Simulation summary

Q: What does RPBE//rev-vdW-DF2 give for NH2* → NH* + H* over Mo(110) with a NH precoverage of 7.1 per nm² (1.12 nm² cell) (remark: the layer has a lower arrangement that the search missed; the barrier may be too high, as the path starts above the reactants' lowest state; the layer rearranges into a lower form than its reference; the search may have missed a lower arrangement of the layer)?
A: The E_a from the adsorbed reactant is 0.63 eV and the ΔE_TS relative to the clean surface (gas-phase reference for both) is 0.30 eV.

Q: What does rev-vdW-DF2 give for CH2ICHO(a) → CH2ICH(a) + O(a) on the Ru(0001) facet (remark: this method missed its lab check; further bonds break past the saddle)?
A: The E_a from the adsorbed reactant is 1.53 eV and the saddle-point energy with respect to the gaseous reactant is -0.62 eV.